* otherwise hydrogen-saturated 2×1 silicon (001) surface, band of the rock of CH3 bonded to Si (2 modes per cell) at the reacting site after the step SiH3CH3(g) → SiH3* + CH3* (at the two atoms of one dimer (bare Si and bare Si)), 2.4 nm² supercell: rev-vdW-DF2 (remark: not checked against measurements; the product may have lower forms) IIR per cell (E ⊥ surface) 0.1 km/mol
* α-cristobalite SiO2(101) with 4.9 single silanols per nm², band of the bend of OH bonded to Si (the 2nd highest in wavenumber of 3 such; one mode per cell) at the reacting site after the step O-H* + Si(nPr)(OMe)3 → O-Si(OMe)3* + C3H8, 1.6 nm² cell: PBEsol (remark: not checked against measurements; the product may have lower forms) IIR per cell (E ⊥ surface) 3.8 km/mol
* bare W(110), band of the Mo-F stretch of F bonded to Mo and W (mixed with the W-F stretch of F bonded to Mo and W; 2 modes per cell) at the reacting site after the step MoF6 → MoF5* + F*, 1.1 nm² cell: PBEsol (remark: not checked against measurements; the product may have lower forms) IIR per cell (E ⊥ surface) 5.1 km/mol
* amorphous Si₃N₄ surface terminated with 4.3 NH₂ and 4.3 NH groups per nm², band of the antisymmetric N-H stretch of hydrogen-bonded NH2 bonded to Si (one mode per cell) at the reacting site before the step N-H* + SiMe3(NMe2) → N-SiMe3* + HNMe2, 1.2 nm² supercell: r²SCAN+rVV10 (remark: not checked against measurements; one small patch, and a learned potential made the glass) IIR per cell (E ⊥ surface) 1.1 km/mol
* clean Mo(110), band of the Ti-Cl stretch of Cl bonded to Mo and Ti (one mode per cell) at the reacting site before the step TiCl3* → TiCl2* + Cl* (earlier: TiCl4 dissociates at its bond to Cl), 1.1 nm² supercell: r²SCAN+rVV10 (remark: not checked against measurements) IIR per cell (E ⊥ surface) 2.9 km/mol
* clean Ru(0001), band of the skeletal bend at Ti bonded to three N and three Ru (one mode per cell) at the reacting site after the step Ti(NMe2)4 → Ti(NMe2)3* + NMe2*, 1.0 nm² supercell: r²SCAN+rVV10 (remark: not checked against measurements; the product may have lower forms) IIR per cell (E ⊥ surface) 0.7 km/mol
* bare Ge(100), with buckled dimers (p(2×2)), band of the C-H stretch of CH3 bonded to N (the 2nd highest in wavenumber of 3 such; 2 modes per cell) at the reacting site after the step Hf(NMe2)4 → Hf(NMe2)3* + NMe2*, 1.3 nm² cell: rev-vdW-DF2 (remark: not checked against measurements; the product may have lower forms) IIR per cell (E ⊥ surface) 2.9 km/mol
* amorphous InGaZnO4 with 6.9 OH per nm², band of the antisymmetric deformation of CH3 bonded to C (6 modes per cell) at the reacting site after the step O-H* + Si(OEt)4 → O-Si(OEt)3* + EtOH, 1.2 nm² cell: rev-vdW-DF2 (remark: not checked against measurements; one small patch, and a learned potential made the glass; the product may have lower forms) IIR per cell (E ⊥ surface) 6.6 km/mol
* bare Rh(111), band of the symmetric Rh-F stretch of F bonded to three Rh (one mode per cell) at the reacting site before the step F* + H* → HF (earlier: HF dissociates at a bond to H), 1.0 nm² cell: r²SCAN+rVV10 (remark: not checked against measurements) IIR per cell (E ⊥ surface) 7.4 km/mol
* bare monoclinic ZrO2(-111), band of the Mo-Cl stretch of Cl bonded to Mo (one mode per cell) at the reacting site after the step MoO2Cl2 → MoO2Cl* + Cl*, 1.3 nm² cell: PBEsol (remark: not checked against measurements; the product may have lower forms; rough, from few k-points) IIR per cell (in-plane, x + y) 2.3 km/mol
* clean Si0.25Ge0.75(001)-2×1, band of the scissor of SiH2 bonded to C and Si (one mode per cell) at the reacting site after the step SiH3CH3(g) → SiH2CH3* + H* (at the two atoms of one dimer (bare Si and bare Si)), 2.5 nm² cell: PBEsol (remark: not checked against measurements; the product may have lower forms; rough, from few k-points) IIR per cell (in-plane, x + y) 85 km/mol
* hydroxylated (0001) face of La₂O₃ in the hexagonal phase with an areal density of 10.0 OH per nm², band of the O-H stretch of hydrogen-bonded OH bonded to three La (one mode per cell) at the reacting site after the step O-H* + MoO2Cl2 → O-MoO2Cl* + HCl, 1.2 nm² supercell: rev-vdW-DF2 (remark: not checked against measurements; one of several forms of this termination; the product may have lower forms) IIR per cell (E ⊥ surface) 17 km/mol